Simulation summary

| formula | space group | case | theory | result |
|---|---|---|---|---|
| Li₃MgPd₂Ge₂ | I4̄2d, No. 122 | - | r2SCAN | ΔH_f -0.54 eV per atom |
| Cs4MgBr6 | R-3c | - | DD-r²SCANH with spin-orbit coupling | DD-r2SCANH minimum direct gap minus fundamental gap 0.00 eV |
| double perovskite Cs₂KBiF₆ | - | - | r²SCAN+rVV10 | density ρ 4.85 g cm⁻³; energy above the lowest-energy combination of other phases 6 meV atom⁻¹; E_coh per atom 3.93 eV per atom |
| LiPHF₅ | P1, No. 1 | gap: HSE06, wavelength: 157, thickness: 500 | r2SCAN | theoretical Kane energy E_P of the lowest direct interband transition 2.10 eV |
| K2PdF4 | C2/m | - | HSE06 | theoretical band gap 4.27 eV |
| KNO₃ | Pmmn, No. 59 | - | r2SCAN | total magnetic moment per atom 0.00 μ_B/atom |
| Zn₃SiAs₂Se₂ | P4̄m2, No. 115 | - | HSE06 | volume per atom 22.4 Å^3/atom |
| Rb₂C₃O₃ | P6̄2m, No. 189 | - | HSE06 | theoretical smallest direct band-gap energy E_g,dir 3.99 eV |
| Zr2Sb | I4/mmm | - | linear response in PBEsol | total EPC strength 0.55 |
| Bi₂PoTe₂ | R3̄m, No. 166 | - | r²SCAN+rVV10 | total magnetic moment per atom 0.00 μ_B/atom |
| Ti₆AuBi | Pm3̄, No. 200 | - | anisotropic Eliashberg theory in PBEsol | superconducting transition temperature from anisotropic Eliashberg theory 0.3 K |
| Li₅Cu₂Ge₂ | P3̄m1, No. 164 | - | r²SCAN+rVV10 | volume per atom 13.6 Å^3/atom |
| Ca₂Al₃Si | R3̄m, No. 166 | wavelength: 633, thickness: 10 | PBEsol | minimum ħω_p over polarizations 4.74 eV; ω_p,mid/ω_p,max (principal values) 1; reflectivity at 633 nm 60 %; −ε_1/ε_2 at 633 nm 0.17; CIE 1976 lightness (L*) 82; CIE a* -1 |
| ZnV₂TeO₈ | P4̄, No. 81 | - | HSE06 | theoretical smallest direct band-gap energy E_g,dir 4.72 eV |
| Ba₄Bi₃ | I4̄3d, No. 220 | - | r²SCAN+rVV10 | total magnetic moment per atom 0.00 μ_B/atom |
| Cs2Au | Fm-3m | - | r2SCAN | transparency bandwidth above the lowest plasmon energy 1.18 eV; photon-energy span of the hyperbolic band 0.00 eV; chroma C* 71; CIE 1976 lightness (L*) 48; CIE a* 53; b* 47 |